DFT results

1. ordered MgSi₀.₅Ge₀.₅O₃ (space group Cm): DFT-PBEsol mean distance from Ge to its 4 nearest neighbours 1.764 Å, mean distance from Si to its 4 nearest neighbours 1.677 Å
2. SnGeSi₄ (space group Cm): DFT-r2SCAN mean distance from Ge to its 4 nearest neighbours 2.469 Å
3. GeSi2O6 (space group C2): DFT-PBE (remark: doubtful) mean distance from Ge to its 4 nearest neighbours 1.768 Å
4. ordered Sn₀.₂Ge₀.₈ (space group C2/m): DFT-r2SCAN mean distance from Ge to its 4 nearest neighbours 2.517 Å